DFT results

GGA-PBEsol run on Cl substituting for Ru at the RuAl(110)/Ti-terminated TiN(111) coincidence interface, one solute atom per 1.64 nm², matched at 13:21 surface cells, rotated by 11.3°, TiN strained by 1.7% and -1.2% (remark: the same calculation in r2SCAN missed its lab check; an idealized interface, with no sites tried inside the TiN; the conductor would break within itself first) finished: Rice-Wang change in the work of separation per solute atom (negative if embrittling) (solute on the TiN fracture surface) = -4.32 eV
ωB97M-V/C-PCM//B3LYP-D4 run on the aqueous cleavage of the Si-C bond of Si(OH)3-CH2SiH3 (a cluster model of SiC or SiCO) by water (helped by ethylenediamine), 3 further explicit waters, etchant at 1 mol/L, associative path (remark: this method missed its lab check; the change with temperature is unreliable) finished: log10 of the Eyring rate per bond in s⁻¹ (80 °C, 1 mol/L of etchant) = -5.8
HSE06 run on sinoite (disilicon dinitride oxide), O-site vacancy, in its lowest form at each charge (remark: not checked against measurements) finished: relaxation volume (charge 0) = -9.2 Å³, slope of the formation energy with tensile biaxial strain in the (001) plane (charge 0) = 227 meV/%, slope of the formation energy with tensile strain under uniaxial stress along [100] (charge 0) = 160 meV/%
r²SCAN with HSE06 band edges run on cubic cadmium sulphide (#216), interstitial W (remark: a lower state may be missing; spin-orbit coupling matters here, and is left out; less sure for a partly filled d or f shell) finished: transition level above valence band (+2/+1) = 1.68 eV, transition level below conduction band (+2/+1) = 0.43 eV
r²SCAN+rVV10 run on α-cristobalite SiO2(101) surface with 4.9 single silanols/nm², etch step (*O)SiF3 + H2S(g) → *OH + SiF3(SH)(g) (H2S breaking the last Si-O back bond; once the site has reacted with 2 HF), 1.63 nm² cell finished: highest occupied level of the slab (after the step, with any gaseous product gone, relative to vacuum) = -8.05 eV, lowest unoccupied level of the slab (after the step, with any gaseous product gone, relative to vacuum) = -1.43 eV, change in the cell's outward dipole (after the step, with any gaseous product gone, from the surface before the step) = 0.12 e Å
PBEsol ΔSCF on r²SCAN+rVV10 geometries run on hydrogen-passivated Si(100)-2×1 surface with a single H on every dimer atom, C atom (in C5H3F6O2; bonded to 2 C and O) of reacted hexafluoroacetylacetone (enol) (turned into C5H3F6O2 (with H from the slab, on Si)), coverage 0.85 per nm² (remark: not checked against measurements; other products may be lower) finished: core-level C 1s binding-energy shift (relative to C bonded to O and 2 C in gaseous Hhfac, 1.31, 1.36 and 1.52 Å from its heavy neighbours) = -2.70 eV
r²SCAN on r²SCAN+rVV10 geometries run on silicon oxycarbide (amorphous, 9 at% C, 0 at% H, model formula Si42C10O64), reaction Si-C + HF → Si-F + H-C of one molecule with one Si-C bond, at one 1.98 Å bond picked for a low product, with the attacked Si bonded to 3 O and 1 C, and the leaving C to 4 Si at angles of 108°, 108° and 120° to the bond (remark: not checked against measurements; the glass is a bond-switching model) finished: energy of the molecule beside the bond before it reacts (relative to the free gas and the empty glass) = -0.48 eV
r²SCAN run on monoclinic hafnia, Hf-site Mn, net spin 4 μB at charge -1 and 5 μB at charge -2 (remark: this method missed its lab check) finished: transition level above valence band (-1/-2) = 2.44 eV, transition level below conduction band (-1/-2) = 2.15 eV
PBE0-D3(BJ)//ωB97X-D3(BJ) run on GeCl3Br → GeCl2Br + Cl (gas phase) (remark: not checked against measurements) finished: bond dissociation energy at 0 K = 3.66 eV
r²SCAN with HSE06 band edges run on GeSi3 (#115), Ge-site vanadium, an ordered alloy, with the pure elements as reservoirs (remark: not checked against measurements) finished: formation energy with Fermi level in mid gap = 2.37 eV, most stable charge with Fermi level in mid gap = -1 e
rev-vdW-DF2 run on reaction CCCC* → 2 C2* on Si-terminated tetragonal WSi2(112) (remark: this method missed its lab check; the saddle has no imaginary mode on a rigid slab; the surface itself rearranges) finished: activation barrier from the adsorbed reactant = 1.86 eV
PBEsol ΔSCF on r²SCAN+rVV10 geometries run on clean α-Al2O3(0001) slab, Cl atom (bonded to B, and to Al of the surface; one of 2 alike) of intact adsorbed BCl3, coverage 0.73 per nm² (remark: its lab check passed, but had no case like this; at best metastable, as a reacted form is lower; a bond of the surface opens) finished: core-level Cl 2p3/2 binding energy (from the vacuum level of the adsorbate-free surface, calibrated to one measured line) = 205.58 eV
r²SCAN+rVV10 run on clean TiN(100) surface, reaction Ru(EtCp)2 → C14H17Ru* + H* (by C-H scission, on the surface's metal atoms; Ru(EtCp)2 = bis(ethylcyclopentadienyl)ruthenium) at a full inhibitor layer of butanal (bound by butanal → C4H7O* + ½ H2; 5.6 per nm²), 1.78 nm² cell (remark: an unconfirmed saddle) finished: reacting C-H distance at the transition state = 1.79 Å, reacting H-Ti distance at the transition state = 2.18 Å, reacting C-Ti distance at the transition state = 2.20 Å
r²SCAN+rVV10 run on (110) face of alpha-PdCl2, top Pd atom (originally bonded to 4 Cl) carrying 1 acac (the surface has 1 Cl fewer), 1.55 nm² cell (remark: a state may be metastable) finished: Bader charge of the Pd atom = 0.85 e, total Bader charge of the ligands = -0.37 e, outward displacement of the Pd atom = 1.16 Å, length of the Pd atom's shortest bond to the surface = 2.31 Å, number of the Pd atom's remaining bonds to the surface = 2
vdW-DF2 run on Si(OH)(OtBu)3 adsorbed on bare Cu(111), coverage 0.67 per nm², intact (remark: the same calculation in r2SCAN+rVV10 missed its lab check) finished: adsorption energy (negative if bound) = -0.81 eV
LAK on r²SCAN geometries run on amorphous InGaZnO4, In atom (with a share of the trapped electrons; neighbours O at 2.09, 2.11, 2.18 and 2.39 Å; nearest metal In at 2.68 Å; 4.05 Å from the defect) at interstitial H (charge -1; as a hydroxyl; nearest metals Ga at 2.5 Å, Zn at 2.7 Å, In at 3.0 Å, In at 3.2 Å and Zn at 3.6 Å) (remark: such values missed their lab check, which had only other elements; a learned potential made the glass; metals trap two of the electrons, and in HSE06 such forms are almost never as stable as charge +1; includes a lasting rearrangement of the glass) finished: quadrupole coupling C_Q of ¹¹⁵In = -306 MHz, field-gradient asymmetry η = 0.73
r²SCAN+rVV10 run on cubic rocksalt (B1) Al0.75Sc0.25N with 12.5% boron substitution on the cation sublattice, stress-free, one quasi-random Al30Sc12B6N48 cell finished: effective coordination number of N = 4.0, mean bond length of N = 1.881 Å
ωB97M-V/C-PCM//B3LYP-D4 run on the aqueous cleavage of the Si-Si bond of SiH(OH)2-SiH3 (a cluster model of silicon) by HF, 3 further explicit waters, etchant at 1 mol/L, associative path (remark: this method missed its lab check; the change with temperature is unreliable) finished: log10 of the Eyring rate per bond in s⁻¹ (80 °C, 1 mol/L of etchant) = 0.3
r²SCAN run on a-InGaZnO (In:Ga:Zn = 2:2:1), O atom (bonded to 3 In and 1 Zn at 1.96 to 2.18 Å), defect-free, quenched sample 8 (remark: such values missed their lab check; a learned potential made the glass) finished: quadrupole coupling C_Q of ¹⁷O = -1.16 MHz, field-gradient asymmetry η = 0.85
B2GP-PLYP-D3(BJ)//ωB97X-D3(BJ) run on gas-phase dissociative ionization e⁻ + BH(OiPr) → BH + OiPr⁺ (rearranged) + 2 e⁻ (remark: not checked against measurements) finished: thermochemical threshold energy at 0 K = 10.89 eV
LC-ωPBE run on Si DB backed by three O atoms near the Si(110)/SiO2 interface, 4.3 Å into the amorphous SiO2 from interface 2, total charge 0, reaction: Si• + HF → Si-F + H (remark: one path at one site in one model; the released atom ends up bonded, not free; may include a change elsewhere in the stack; the reactants have a lower arrangement; not checked against measurements) finished: energy of the initial state relative to the neutral dangling bond alone and HF in the gas = 0.25 eV
HSE06 run on Si dangling bond (backed by two Si and one O) with added H near the interface of HfO2/nitrided SiO2 on Si(001), 0.4 Å into the Si from interface 4, the lower (001) face of Si against SiO2 (remark: one site in one model; a lower structure may be missing; this method missed its lab check) finished: binding energy (positive if bound) relative to a free H atom (charge 0 before and after) = 3.65 eV, binding energy (positive if bound) relative to a free H atom (Fermi level at the VBM of Si) = 3.41 eV, binding energy (positive if bound) relative to a free H atom (Fermi level at mid-gap of Si) = 3.65 eV, binding energy (positive if bound) relative to a free H atom (Fermi level at the CBM of Si) = 3.61 eV
rev-vdW-DF2//PBE0-D3(BJ) run on gas-phase reaction CH3NHCCH → CHCNH + CH3 finished: reaction enthalpy at 298 K = 264.6 kJ/mol
r²SCAN ΔSCF on r²SCAN+rVV10 geometries run on hydroxyl-terminated wurtzite ZnO(0001) with bridging OH at a surface density of 5.6 nm⁻², surface Zn atom (bonded to 4 O; 1.3 Å below the adsorbate-free surface's top heavy atom; one of 2 alike) beside reacted HF (split into F (on Zn) and H (on O)), coverage 0.92 per nm² (remark: its lab check passed, but had no case like this; the slab has an unscreened polarization field; other products may be lower) finished: final-state (screening) part of the Zn 2p3/2 shift (relative to the substrate's own line) = 0.25 eV